With r2SCAN+rVV10 with HSE06 band edges, we obtain for Mo₂N(001) on cubic CdS(100) (remark: this method failed a lab check: a barrier's change between two metals on one substrate) a Schottky barrier Φn of 0.45 eV and a Schottky barrier Φp of 1.66 eV.